Computed values

* 1T-PdTe2, under an applied pressure of 3 GPa: rSCAN density of states within about 0.2 eV of the Fermi level 0.475 states/eV per atom